CuAl₂O₄ (copper aluminate) (#227), bands: r2scan, kelvin: 600
functional: r2SCAN+DMFT on the frontier bands at 600 K
instantaneous on-site magnetic moment along a single axis from dynamical mean-field theory applied to the frontier bands: 1 μB